DFT results

PBEsol ΔSCF on r2SCAN+rVV10 geometries predicts that a Si atom (in SiH3; bonded to 3 H, and to Si of the surface) of the adsorbed product of the step Si-H* + SiH3(NiPr2) → Si-SiH3* + HNiPr2 on Si(100)-(2×1):H with H–Si–Si–H dimers (adsorbate coverage of 0.85 per nm²) (remark: its lab check passed, but had no case like this; the product may have lower forms) has a core-level Si 2p3/2 binding energy (from the vacuum level of the adsorbate-free surface, calibrated to one measured line) of 104.79 eV and a core-level Si 2p3/2 binding-energy shift (relative to the substrate's own line) of 0.80 eV.
PBEsol ΔSCF on r2SCAN+rVV10 geometries gives a Si atom (bonded to 3 Cl and Si; one of 2 alike) of intact adsorbed Si2Cl6 on pristine (0001) facet of α-phase Al₂O₃ (adsorbate coverage of 0.73 per nm²) (remark: its lab check passed, but had no case like this; at best metastable, as a reacted form is lower) a core-level Si 2p3/2 binding energy (from the vacuum level of the adsorbate-free surface, calibrated to one measured line) of 108.96 eV.
PBEsol ΔSCF on r2SCAN+rVV10 geometries predicts that a surface Si atom (bonded to O and 2 C, and to O of the adsorbate; 1.4 Å below the adsorbate-free surface's top heavy atom) beside reacted acetic acid (turned into C3H7O2 (with CH3 from the slab, on Si)) on α-cristobalite SiO₂(101) slab terminated by 2.4 Me3SiO and 2.4 OH groups per nm² of surface (adsorbate coverage of 0.61 per nm²) (remark: its lab check passed, but had no case like this; one of several forms of this termination; other products may be lower) has a core-level Si 2p3/2 binding energy (from the vacuum level of the adsorbate-free surface, calibrated to one measured line) of 106.40 eV and a core-level Si 2p3/2 binding-energy shift (relative to the substrate's own line) of -1.18 eV.
PBEsol ΔSCF on r2SCAN+rVV10 geometries predicts that a surface Si atom (bonded to 4 Ni and Si, and to Cl of the adsorbate; level with the adsorbate-free surface's top heavy atom; one of 3 alike) beside reacted GeCl4 (split into Cl3Ge (on Ni and Si) and Cl (on Si)) on pristine (010) facet of Pnma NiSi (smallest lattice constant b) (adsorbate coverage of 0.89 per nm²) (remark: its lab check passed, but had no case like this; the thin slab distorts; the surface is metastable, as it has a lower form; other products may be lower) has a core-level Si 2p3/2 binding energy (from the Fermi level, calibrated to one measured line) of 100.08 eV and a core-level Si 2p3/2 binding-energy shift (relative to the substrate's own line) of 0.31 eV.